- monoclinic HfO2, strontium–lanthanum defect pair (Sr_Hf–La_Hf): HSE (remark: shallow levels aren't counted) lowest stable charge state q_min -3 e